| Formula | Case | Theory | Remark | ΔE_seg for the lowest-energy segregation site, bulk CoSi2 substitutional reference (negative = attractive) [eV] |
|---|---|---|---|---|
| Al substituting for Co at the Σ11 (113)[1-10] symmetric tilt grain boundary in fluorite CoSi2 | one solute atom per 0.94 nm² | DFT-r2SCAN | not checked against measurements | -0.89 |